DFT results

formula, space group, case, theory, result
tetragonal In7 Li3 P8, "I-4m2, #119", -, G₀W₀@r²SCAN (with r²SCAN's spin-orbit coupling added), calculated least direct gap by G0W0 with spin-orbit coupling 1.44 eV; calculated excess of the least direct gap over the band gap by G0W0 with spin-orbit coupling 0.00 eV
monoclinic Ba1 Ge3 O7, "P2_1, #4", interstitial H atom, "r²SCAN, against HSE06's band edges", "defect's donor level, below the conduction-band bottom 1.09 eV; defect's acceptor level, above the valence-band top 3.88 eV; defect's deepest level, from the nearer band edge 1.09 eV; formation energy of interstitial H⁺ at the valence-band top, from H2 gas -2.76 eV"
tetragonal Cs1 Nb4 S4 Ta10 W12, "P4/mmm, #123", -, DFT (r2SCAN), volume 18.4 Å³/atom
tetragonal O32 Pb1 Ti15, "P-4m2, #115", -, DFT (r2SCAN), bulk modulus 190 GPa